Computed values

formula	space group	system	functional	remark	result
K2CuV2O8	Pc, No. 7	-	r²SCAN+U	-	modulus of rigidity (G) 16 GPa; Young's modulus (Y) 42 GPa
In2Na4Te3	R-3m, No. 166	-	r²SCAN+rVV10	-	magnetic moment 0.00 Bohr magnetons per atom
cubic Laves phase Ir2Sr	-	(331) surface	r2SCAN meta-GGA	-	surface energy σ 1.43 J m-2
NbTi3C3N	Pm-3m, No. 221	(100) surface	r2SCAN meta-GGA	-	surface energy σ 1.61 J m-2
Sr2Mg12Mn4Rh9Pd8	P-3m1	-	r²SCAN+rVV10	the magnetic order is undecided	maximum on-site magnetic moment 3.95 μ_B; magnetisation μ0M 0.00 T; unsigned degree of spin polarisation at EF 0.00 %; FM stabilisation energy against the most favourable competing order -1 meV per magnetic atom
FeSrN2	P-1, No. 2	-	r²SCAN+rVV10	-	E_form -0.62 eV per atom
Al2Sr3O5F2	I4/mmm, No. 139	Cu in an interstitial position	the study of a defect (r²SCAN, against HSE06's band edges)	-	ΔHf of the defect at EF = E_VBM + Eg/2 in its most favorable growth limit 4.66 eV; E_f(Cu_i) at EF = E_VBM + Eg/2 with μ_Cu at its elemental value 4.66 eV
Pb3Rh8Sc6	P-3m1, No. 164	-	r2SCAN meta-GGA	-	theoretical density 9.38 g/cc; E_hull (compound itself excluded from the hull) 22 meV/atom; atomization energy per atom 5.28 eV per atom; total DOS at the Fermi energy 0.26 per eV per atom
HfMo2	Fd-3m	(331) surface	r2SCAN meta-GGA	-	surface energy σ 3.01 J m-2
Zr4W3Mo3Re2	C2/m	(111) surface	r2SCAN meta-GGA	-	surface energy σ 3.16 J m-2
IrTe2	P-3m1, No. 164	-	r²SCAN+D4	-	E_form -0.31 eV per atom
Co2Ta2GeSi	P2_1/m, No. 11	-	r2SCAN meta-GGA	-	theoretical density 11.99 g/cc; E_hull (compound itself excluded from the hull) 53 meV/atom; atomization energy per atom 6.17 eV per atom; total DOS at the Fermi energy 0.22 per eV per atom